Task: estimate the ωB97M-V/SMD//B3LYP-D4 with no outer waters result for [Fe(H2O)6]²⁺ + C6H5N3 ⇌ [Fe(C6H5N3)(H2O)5]²⁺ + H2O in water (ligand, in any protonation state: benzotriazole) (remark: this method missed its lab check; the method's mean absolute error on like measurements is 8.1 log units).
Answer: log10 of the complex formation constant at 25 °C -0.1 and ΔG° of reaction at 25 °C 0.6 kJ mol⁻¹

Q: What does harmonic transition-state theory on rev-vdW-DF2 give for cyclo[C(CHCH)CHCHCHCHCH]* → cyclo[C(CHCH)CCHCHCHCH]* + H* on Ru(10-15) (remark: this method missed its lab check on barriers)?
A: The log10 of the forward rate coefficient in s⁻¹ at 200 °C is 6.7, the log10 of the forward rate coefficient in s⁻¹ at 300 °C is 7.9, the log10 of the forward rate coefficient in s⁻¹ at 400 °C is 8.7 and the common logarithm of the rate constant of the back reaction in s⁻¹ per site, at 300 °C and unit coverages is 5.5.

Q: What does LAK on r²SCAN geometries give for an O atom (bonded to 3 In and 1 Zn; 1.90 Å from the defect) at interstitial H (charge -1; as a hydroxyl; nearest metals Zn at 2.5 Å, In at 2.5 Å, In at 2.6 Å, Zn at 2.6 Å and In at 3.6 Å) in amorphous InGaZnO4 of low density (5.24 g/cm³) (remark: such values missed their lab check; a learned potential made the glass; metals trap two of the electrons, and in HSE06 such forms are almost never as stable as charge +1; includes a lasting rearrangement of the glass)?
A: The C_Q(¹⁷O) is 1.94 MHz.

Task: estimate the transition-state theory on optB88-vdW//r²SCAN+rVV10 result for tricarbonyl(2,3-dimethylbutadiene)ruthenium adsorbed on a full inhibitor layer of acetic acid (bound by AcOH + OH* → C2H3O2* + H2O; 3.4 per nm²), less one molecule per cell, on amorphous SiO2 with 4.1 OH per nm² (1.45 nm² cell) (remark: not checked against measurements; one patch of a glass that a learned potential made; the slab has a lower form; with estimated vibrations).
Answer: Arrhenius E_des for intact molecular desorption at 250 °C 0.86 eV, log10 of the first-order rate constant for molecular desorption in s⁻¹ at 150 °C 8.2, log10 of the first-order rate constant for molecular desorption in s⁻¹ at 250 °C 10.2 and log10 of the first-order rate constant for molecular desorption in s⁻¹ at 350 °C 11.5

Task: estimate the HSE06-D3(BJ)//r²SCAN+rVV10 result for the reaction PH3(g) + H* → PH2* + H2(g) (exchange with a surface group; the two bonds swap partners) at a surface Si atom on H-covered Si(001)-2×1, strained by −3.0% in its plane (2.22 nm² cell) (remark: not checked against measurements).
Answer: Ea from the adsorbed state 2.12 eV, relative energy of the transition state (zero = separated reactants) 1.85 eV, Ea,rev (from adsorbed products) 2.24 eV and Ea,overall incl. desorption (largest energy increase from any state to a later one) 2.12 eV

Q: What does rev-vdW-DF2 give for Si(nPr)Cl3 adsorbed on Mo(110), with half a layer of O in threefold hollows (2×1) (coverage 0.89 per nm², reacted: split into SiC3H7Cl2 (on O) and Cl (on Mo), 1 Si-Cl bond opened) (remark: not checked against measurements; other products may be lower)?
A: The E_ads for reactive adsorption from the gas phase (negative if exothermic) is -1.96 eV.

Q: What does transition-state theory on r²SCAN+rVV10 give for the reaction Ta(NMe2)5 → Ta(NMe2)4* + NMe2* (Ta(NMe2)5 = pentakis(dimethylamido)tantalum) at a full inhibitor layer of aniline (bound by aniline → C6H6N* + ½ H2; 2.0 per nm²), less one molecule per cell, on bare W(110) surface (at a gas pressure of 10 Pa, in a 1.48 nm² simulation cell) (remark: not checked against measurements; a lower path may exist; with estimated vibrations)?
A: The activation energy for reaction out of the adsorbed state from the Arrhenius equation at 250 °C is 0.78 eV, the log10(A / s⁻¹) for the reaction from the adsorbed state at 250 °C is 9.6, the log10 of the forward rate constant from the adsorbed state (s⁻¹) at 250 °C is 2.1 and the log10 of the forward rate per site in s⁻¹ at 250 °C, ignoring the reverse reaction is -2.4.

Task: estimate the rev-vdW-DF2 result for CH3CCH2 on the (0001) surface of cobalt (remark: some starts fell apart, so it may be short-lived).
Answer: net Bader charge of the adsorbate -0.50 e, work function change upon adsorption at one adsorbate per 0.85 nm² -0.71 eV and wavenumber of the stiffest harmonic adsorbate mode 2966 cm⁻¹

Task: estimate the transition-state theory on PBEsol with r²SCAN+rVV10's prefactor result for a single Ru adatom on the Cu(111) surface whose outermost layer is one-quarter Pb (remark: not checked against measurements; the adatom is metastable, as it's lower once it enters or rearranges the surface; functionals disagree on its spin; the added element's arrangement is assumed).
Answer: jump rate per path along the easiest diffusion direction at 25 °C 0.0035 s⁻¹, jump rate per path along the easiest diffusion direction at 100 °C 3.4 s⁻¹, jump rate per path along the easiest diffusion direction at 250 °C 8800 s⁻¹ and jump rate per path along the easiest diffusion direction at 400 °C 690000 s⁻¹

Task: estimate the r²SCAN+rVV10 result for Sr-doped ferroelectric HfO2 (Pca21, 6.25% cation substitution, 3.12% of O sites vacant for charge compensation) with dopants filling adjacent (001) cation planes one after another (no applied stress, Hf30Sr2O62 model cell, single-domain crystal, axis convention: 1 the longest axis, 3 parallel to P on the fluorite-referenced branch).
Answer: clamped-ion term e33^(0) 0.51 C m⁻², piezoelectric tensor component e33, internal-displacement contribution -1.95 C m⁻² and clamped-ion component C33 of the elastic tensor 426 GPa

Q: What does r²SCAN-D4//ωB97X-D3(BJ) give for the gas-phase reaction Mo(CO)5 + B(OH)(OSiH3)2 → MoH(OB(OSiH3)2)(CO)5 (second reactant: a molecular model of boron's hydroxyl; surface modeled: silica) (remark: not checked against measurements)?
A: The singlet TS enthalpy relative to isolated reactants (T = 298 K) is 72.9 kJ mol⁻¹.

Task: estimate the ωB97M-V//ωB97X-D3(BJ) result for the electron-impact fragmentation of MoOCl2 gas into the cation MoOCl⁺ and the atomic anion Cl⁻ (remark: not checked against measurements).
Answer: thermochemical onset at 0 K 9.08 eV

Q: What does LAK ΔSCF on r²SCAN geometries give for an O atom (bonded to 2 Al at 1.82 to 2.02 Å and 1 Ti at 1.86 Å; bonded to the added Al; 2.0 Å into the amorphous Al2O3 from the electrode's outer plane) at Al on Ti's site (2.0 Å into the amorphous Al2O3 from the electrode's outer plane) in a stack of TiN(001)/a-Al2O3/TiN(001) stack with 5.2 extra O atoms per nm² (remark: atoms' shifts narrowly missed their lab check; one small model of the interface; the stack has a lower, rebuilt form; includes a wider rearrangement of the stack; atoms move off their sites)?
A: The ΔBE (O 1s, same atom, with defect minus without) is 1.02 eV.

Q: What does PBE0-D3(BJ)//ωB97X-D3(BJ) give for the reaction HONO(g) → NO(g) + OH(g) (parent molecule: nitrous acid) (remark: not checked against measurements)?
A: The 0 K bond dissociation energy is 2.09 eV.

Q: What does optB88-vdW//rev-vdW-DF2 give for Co(acac)2 adsorbed on Al/Co-terminated CoAl(110) precovered with 4.4 C2H5 per nm² (1.6 nm² cell, acac: acetylacetonate) (remark: the same calculation in rev-vdW-DF2 missed its lab check on clean surfaces; it binds differently on the clean surface)?
A: The adsorption energy difference from the bare surface (positive if weaker) is 1.32 eV.

Task: estimate the LC-ωPBE-D3(BJ)/SMD//B3LYP-D4 result for aqueous Ge-S scission with HCl as the etching species (GeH2(OH)-SGeH3 cluster for GeS2) (3 additional explicit water molecules, 1 M preassociated etchant, direct pathway without adduct formation) (remark: this method missed its lab check).
Answer: activation free energy at 25 °C (largest rise from the reactants or any earlier minimum) 60.3 kJ mol⁻¹ and lg(k/s⁻¹) per bond from Eyring theory at 25 °C and c(preassociated etchant) = 1 mol/L 2.2

Task: estimate the ωB97X-D3(BJ) result for the transition state of the gas-phase reaction SiCl3(CH2CH2CH3) + SiH3NHSiH3 → SiCl2(N(SiH3)2)(CH2CH2CH3) + HCl (singlet path; second reactant: a molecular model of an imide bridge; surface modeled: silicon nitride).
Answer: d(H–Cl) of the forming bond 1.84 Å and Mayer bond index for the forming H-Cl bond 0.32

Q: What does HSE06 on r²SCAN geometries give for an O atom (of a hydroxyl; neighbours Ga at 1.95 Å (which has 3 O), In at 2.15 Å (6 O); H at 0.988 Å; 0.99 Å from the defect) at interstitial H (charge -1; as a hydroxyl; nearest metals Ga at 2.4 Å, In at 2.7 Å, In at 2.8 Å, Ga at 3.1 Å and Zn at 3.4 Å) in amorphous 1:3:2 indium-gallium-zinc oxide (remark: such values missed their lab check; a learned potential made the glass; metals trap two of the electrons, and in HSE06 such forms are almost never as stable as charge +1)?
A: The C_Q(¹⁷O) is 5.94 MHz and the quadrupolar asymmetry parameter ηQ is 0.72.

Task: estimate the DD-r²SCAN result for P on C's site next to a vacancy of Si in 4H-SiC (P63mc) (on the hexagonal site of Si and the quasi-cubic site of C, net spin 0 μB at charge -1 and 1 μB at charge -2, in a metastable form at charge -2) (remark: the same atoms are lower as another defect; a lower electronic state was found; such values missed their lab check).
Answer: emission FWHM at 0 K for hole capture in charge state -2 0.34 eV

Q: What does r2SCAN meta-GGA give for the Si_{Ga}–H_{i} pair in hexagonal gallium(III) nitride (charge 0, Cs symmetry, local vibrational mode: the 10th highest of 11, in a phonon gap) (remark: its lab check passed, but had no case like this)?
A: The harmonic frequency ω is 402 cm⁻¹ and the wavenumber ν̃ in the harmonic approximation (Si-30 replacing Si-28 on the defect's Si site) is 395 cm⁻¹.

Q: What does HSE06 (partly with r²SCAN force constants) + T-matrix and Boltzmann transport give for interstitial Na in zinc-blende GaAs (F-43m) (charge +1, no free-carrier scattering, 1e20 defects/cm³) (remark: the same calculation in r2SCAN missed its lab check on dopants that give free carriers; the defect's scattering is probably a little low)?
A: The mean inverse phonon lifetime at 0.5 THz from defect-induced force-constant changes alone is 0.0079 ns⁻¹, the mean inverse phonon lifetime at 1 THz from defect-induced force-constant changes alone is 0.17 ns⁻¹, the mean inverse phonon lifetime at 1.5 THz from defect-induced force-constant changes alone is 1.3 ns⁻¹, the mean inverse phonon lifetime at 2 THz from defect-induced force-constant changes alone is 16 ns⁻¹, the mean inverse phonon lifetime at 3 THz from defect-induced force-constant changes alone is 71 ns⁻¹ and the mean inverse phonon lifetime at 4 THz from defect-induced force-constant changes alone is 18 ns⁻¹.

Task: estimate the r²SCAN with spin–orbit coupling + Boltzmann transport with a constant mean free path result for tetragonal HfSiSe (hafnium silicon selenide) (P4/nmm, #129) (after r2SCAN structural relaxation) (remark: the same calculation in r2SCAN missed its lab check; so anisotropic that a polycrystal's value can lie far from the mean).
Answer: apparent charge-carrier density from the modulus of the mean Hall constant at 295 K 0.331 ×10²² cm⁻³ and Hall mobility μH at 295 K per nanometer of mean free path 5.75 cm2/V·s

Q: What does transition-state theory with Eckart tunneling on ωB97M-V//ωB97X-D3(BJ) give for the gas-phase ligand exchange Co(acac)2 + BH3 → CoH(acac) + BH2OC(CH3)(CHC(CH3)(O)) (acac: acetylacetonate) (remark: not checked against measurements)?
A: The base-10 logarithm of the high-pressure-limit probability of reaction per collision at 100 °C is -7.9, the base-10 logarithm of the high-pressure-limit probability of reaction per collision at 200 °C is -7.1, the base-10 logarithm of the high-pressure-limit probability of reaction per collision at 300 °C is -6.6 and the base-10 logarithm of the high-pressure-limit probability of reaction per collision at 400 °C is -6.3.

Task: estimate the LDA on r²SCAN+rVV10 geometries result for a free-standing wurtzite (P6_3mc) AlN(0001) slab with 6 cation layers (2 each of F⁻ and H⁺ adsorbed on the positive and negative surfaces, respectively, per 2×2 cell of 33 Å²) (remark: not checked against measurements; sensitive to the arrangement of H).
Answer: E_vac(P+ face) − E_vac(P− face) 0.71 eV